Computed values

KUF6 (space group R-3); HISS (remark: doubtful; without LO-TO splitting); highest-frequency Γ mode without LO–TO splitting: 628 cm^-1